When Rb4Zr3Te16 (space group C2/c) is calculated with r²SCAN+rVV10, the avg. Bader charge (Rb) is 0.81 e, the avg. Bader charge (Zr) is 1.71 e and the avg. Bader charge (Te) is -0.52 e.

When La5Ge3N9 (space group Aea2) is calculated with r2SCAN, the avg. Bader charge (La) is 1.92 e, the avg. Bader charge (Ge) is 1.98 e and the avg. Bader charge (N) is -1.73 e.

When Rb2PaNpSe4 (space group P2/m) is calculated with r²SCAN+rVV10, the avg. Bader charge (Rb) is 0.78 e, the avg. Bader charge (Pa) is 1.94 e, the avg. Bader charge (Np) is 1.71 e and the avg. Bader charge (Se) is -1.30 e.

When Ba3Rh7B2 (space group R-3m) is calculated with r2SCAN, the avg. Bader charge (Ba) is 1.12 e, the avg. Bader charge (Rh) is -0.49 e and the avg. Bader charge (B) is 0.05 e.

We ran r2SCAN on Ni7GaAs2Te2 (space group I4/mmm) and found that its avg. Bader charge (Ni) is -0.01 e, its avg. Bader charge (Ga) is 0.42 e, its avg. Bader charge (As) is -0.16 e and its avg. Bader charge (Te) is 0.00 e.

We ran r2SCAN on Na3Ce2ScS6 (space group C2/m) and found that its avg. Bader charge (Na) is 0.87 e, its avg. Bader charge (Ce) is 1.87 e, its avg. Bader charge (Sc) is 1.90 e and its avg. Bader charge (S) is -1.37 e.

We ran r²SCAN+rVV10 on MnCr3Te8 (space group R-3m) and found that its avg. Bader charge (Mn) is 0.82 e, its avg. Bader charge (Cr) is 0.94 e and its avg. Bader charge (Te) is -0.45 e.

When Ba2Sr2Au3 (space group I2_13) is calculated with r2SCAN, the avg. Bader charge (Ba) is 1.15 e, the avg. Bader charge (Sr) is 1.32 e and the avg. Bader charge (Au) is -1.64 e.

We ran r²SCAN+rVV10 on TlYSn2Br8 (space group P2/m) and found that its avg. Bader charge (Tl) is 0.69 e, its avg. Bader charge (Y) is 2.09 e, its avg. Bader charge (Sn) is 1.23 e and its avg. Bader charge (Br) is -0.66 e.

When Ti2NiRh5 (space group Pbam) is calculated with r2SCAN, the avg. Bader charge (Ti) is 1.55 e, the avg. Bader charge (Ni) is -0.17 e and the avg. Bader charge (Rh) is -0.58 e.

We ran r2SCAN on Zr2Ni3CuAl2 (space group P3m1) and found that its avg. Bader charge (Zr) is 1.62 e, its avg. Bader charge (Ni) is -1.68 e, its avg. Bader charge (Cu) is -1.25 e and its avg. Bader charge (Al) is 1.52 e.

We ran r²SCAN+rVV10 on C16H14CdN6 (space group P2_1/c) and found that its avg. Bader charge (Cd) is 1.29 e, its avg. Bader charge (C) is 0.35 e, its avg. Bader charge (N) is -1.32 e and its avg. Bader charge (H) is 0.08 e.